* Sc2InGaO6 in R3, +0.5% biaxial strain in the (0001) plane: r2SCAN meta-GGA lattice constant a 5.329 Å, lattice constant c 14.14 Å, density 5.309 g/cm³, mean distance to the nearest neighbour 2.033 Å, shortest distance from O to its first shell of neighbours 1.971 Å, longest distance from O to its first shell of neighbours 2.294 Å
* InGaTe$_2$ in I222, #23: DFT (PBE) lattice constant a 6.985 Å, lattice constant b 8.372 Å, lattice constant c 8.459 Å, density 5.904 g/cm³, mean distance to the nearest neighbour 2.906 Å, shortest distance from In to its first shell of neighbours 2.841 Å
* Si$_2$GeSn in P3m1, #156, ε$_{biax}$ = +2% in the (0001) plane: PW91 (remark: without LO-TO splitting) highest zone-center phonon 359 cm-1
* GeSb2S4 in I-4m2, at 1 GPa: WC volume 23 Å³/atom